Calculated properties

With transition-state theory on r²SCAN+rVV10 (no better than guessing on published processes), we obtain for the initial uptake of HfI4 after the inhibitor acetic acid (100 Pa; a full layer wherever it stays) on bare W(110) versus amorphous Si3N4 with 4.3 NH2 and 4.3 NH per nm² (precursor at 10 Pa) (remark: this method missed its lab check on sticking probabilities; first steps on ideal surfaces, not a film's selectivity; one patch of a glass that a learned potential made; the limits are for a further step that takes 1 s or no time; the slab has a lower form; this approach missed its lab check on selectivity; uptake on Si3N4 may be too low; uptake on W(110) may be too low) a lower limit of log10 of the uptake rate on W(110) over that on Si3N4 (150 °C) of -49.3 and a upper limit of log10 of the uptake rate on W(110) over that on Si3N4 (150 °C) of -39.4.